Formula  Symmetry  System  Functional  Remark  Substitutional energy [eV]
Cd3HgS4  Amm2, #38  substitutional Al on the Hg site (Al_Hg), 1 out of 4  MACE-MPA-0 (machine-learned potential)  -  -1.89
MgSiO3  C2/m, #12  substitutional F on the O site (F_O) (site 2 of 3), 1 out of 18  revPBE  doubtful: it includes the strain energy of another functional's geometry  2.24
ZnSiO3  Imm2, #44  substitutional N on the O site (N_O) (site 3 of 4), 1 out of 30  r2SCAN  -  4.40
Ti3Ta3Al2C4  P-3m1, #164  substitutional Zr on the Ta site (Zr_Ta) (6-fold site), 1 out of 12  PBEsol  -  0.15
Al3Sb2As  P3m1, #156  substitutional Ge on the Al site (Ge_Al) (next to 1 As and 3 Sb), 1 out of 12  PBE+D3  doubtful: it includes the strain energy of another functional's geometry  1.08
Mg2Pb3SnS6  P3m1  Cl substituting for S (site 2 of 6), 1 in 18  PBE  -  -0.26
CuAl  P-6m2, #187  substitutional Li on the Cu site (Li_Cu), 1 out of 18  r2SCAN  -  -0.03
Bi4Sb2Te9  -  substitutional Ti on the Sb site (Ti_Sb) in a sheet, 1 out of 4  PET-OMat-S+D3(BJ) (machine-learned potential)  -  -1.06
fcc Cu  -  substitutional Nb atom (Nb_Cu), 1 out of 27  vdW-DF  doubtful: it includes the strain energy of another functional's geometry  1.39
GaS  R-3m  Zn substituting for Ga, 1 in 14  LDA  doubtful: it includes the strain energy of another functional's geometry  0.70
cubic Laves phase ZrMo2  -  substitutional Mn on the Mo site (Mn_Mo), 1 out of 16  AM05  doubtful: it includes the strain energy of another functional's geometry  0.08
Sc2AlInN4  P2/m, #10  substitutional Ti on the Al site (Ti_Al), 1 out of 4  SevenNet-l3i5 (machine-learned potential)  -  -1.38
HfZrTiN3  P3m1, #156  substitutional O on the N site (O_N) (next to 3 Hf and 3 Zr), 1 out of 12  PBEsol  doubtful: it includes the strain energy of another functional's geometry  -1.06
LiInOTe  Pmm2, #25  substitutional Ga on the In site (Ga_In), 1 out of 8  MACE-MPA-0 (machine-learned potential)  doubtful: it relaxed to a cell whose proportions differ from the given one's by over 8%  -0.47
CoNi3Si8  Pm-3m, #221  substitutional Bi on the Si site (Bi_Si), 1 out of 16  MACE-MPA-0 (machine-learned potential)  -  2.54
ZrAg5Sn2  Pmm2, #25  substitutional Bi on the Sn site (Bi_Sn) (site 1 of 2), 1 out of 8  PBEsol  doubtful: it relaxed to a cell whose proportions differ from the given one's by over 8%  0.61
NbWMo2S8  P3m1, #156  substitutional Sb on the Mo site (Sb_Mo) (site 2 of 2), 1 out of 6  PBE+D3(BJ)  -  4.88
γ-LiAlO2  -  substitutional Na on the Li site (Na_Li), 1 out of 8  rev-vdW-DF2  doubtful: it includes the strain energy of another functional's geometry  1.04
B3 ZnO  -  substitutional Ga on the Zn site (Ga_Zn), 1 out of 16  PET-OMat-S (machine-learned potential)  -  -0.19
SrPd5  P6/mmm  La substituting for Sr, 1 in 6  PBEsol  -  -1.31
rocksalt CdO  -  substitutional N on the O site (N_O), 1 out of 16  PBE+D3(BJ)  doubtful: it includes the strain energy of another functional's geometry  4.44
In2AlGaSb3As  P1  Sn substituting for In (next to 1 As and 3 Sb), 1 in 8  MACE-MPA-0 (machine-learned potential)  -  0.47
Ag3Zn3Sn2  Pmm2, #25  substitutional Bi on the Sn site (Bi_Sn) (site 2 of 2), 1 out of 8  PBE  -  0.17
Ti2CN  R-3m, #166  substitutional S on the N site (S_N), 1 out of 7  LDA  doubtful: it includes the strain energy of another functional's geometry  2.70
KBBF (KBe2BO3F2)  -  substitutional Si on the B site (Si_B), 1 out of 4  SevenNet-0 (machine-learned potential)  -  1.85
YIn3N4  Pm-3m  C substituting for N (next to 4 In and 2 Y), 1 in 16  LDA  -  3.73
CsTlClBr  P4mm  Pb substituting for Tl, 1 in 8  PET-OMat-S (machine-learned potential)  -  0.99
HfTaNbC3  I4mm, #107  substitutional W on the Nb site (W_Nb), 1 out of 5  PBE  -  1.58
Ag5PS4Cl2  Amm2  Sb substituting for S (4-fold site), 1 in 12  PBEsol  -  1.61
ScInN2  P4/mmm, #123  substitutional Si on the In site (Si_In), 1 out of 8  PET-OMat-S (machine-learned potential)  -  -1.15
Mo2S3Te  P3m1  As substituting for Te, 1 in 4  LDA  doubtful: it includes the strain energy of another functional's geometry  0.17
TaSiAs  P4/nmm, #129  substitutional Al on the Si site (Al_Si), 1 out of 8  PBEsol  -  0.57